{"compound": "TaWO4", "space_group": "Cm", "system": "neutral W vacancy, 36-atom cell", "method": "r2SCAN+D3(BJ)", "density of states within about 0.4 eV of the Fermi energy [states/eV per atom]": 0.248}
{"compound": "monoclinic Mo2 S8 Ta1 W1", "space_group": "#6", "system": "neutral S vacancy (V_S) (site 4 of 8), periodic cell with 24 atoms", "method": "GFN1-xTB (tight binding)", "density of states within about 0.4 eV of the Fermi energy [states/eV per atom]": 0.416}